First-principles data

formula; space group; system; functional; remark; result; measured
TiCu4As2P2; P-3m1, trigonal; -; r2SCAN+rVV10; -; formation energy per atom -0.3 eV per atom; -
Be3AlN3; P6_3/mmc, hexagonal; -; r²SCAN; -; calculated band gap E_g 4.8 eV; -
Cd2BeTe3; P4_2/mnm, tetragonal; -; r2SCAN+rVV10; -; calculated band gap E_g 1.9 eV; -
ZrO2; Pbcn, orthorhombic; -; r²SCAN; -; "G 63.1 GPa; E 165 GPa"; "ZrO2 (monoclinic, P21/c): shear modulus = 96.3 GPa (polycrystal, 298 K); ZrO2 (phase not stated): Young's modulus = 200 GPa (ceramic, in tension)"
CuMnRhO4; Imma; -; r2SCAN+rVV10; -; magnetic moment per atom 0.4 μB/atom; CuMnRhO4 (spinel, Fd-3m): saturation moment per atom = 0.336 μB (4.2 K)
Sc2GaTiO6; R3; -; r2SCAN+U; the magnetic order is undecided; "maximum local magnetic moment 0.68 μB; magnetic polarization J 0.11 T; min(E_non-FM) − E_FM 0.0 meV per magnetic atom"; -
Ni2TeS2; P3, trigonal; -; r2SCAN+rVV10; -; "maximum local magnetic moment 0.65 μB; magnetic polarization J 0.04 T; absolute value of the spin polarization at E_F 38 %"; -
zinc-blende GeSi; F-43m; -; r2SCAN+rVV10; -; magnetic moment per atom 0.0 μB/atom; -
Mg2NiP2; P21/m; -; r2SCAN+rVV10; -; magnetic moment per atom 0.0 μB/atom; -
NaMgIrH6; R-3m; -; r²SCAN; -; atomic volume 9 A^3/atom; -
CuIrO3; Cmmm, orthorhombic; -; r²SCAN; the magnetic order is undecided; magnetic moment per atom 0.1 μB/atom; -
Tc5Au9Tl26; P2_1/m, monoclinic; NM calculation; r²SCAN; -; atomic volume 26 A^3/atom; -